Within r2SCAN+rVV10, OH adsorbate on a bare hexagonal La2O3(0001) slab (molecularly adsorbed at 0.83 per nm²) is found to have a min. d(O–La), adsorbate O to surface La of 2.44 Å and a largest-magnitude change in O-H bond length on adsorption (signed) of -0.011 Å.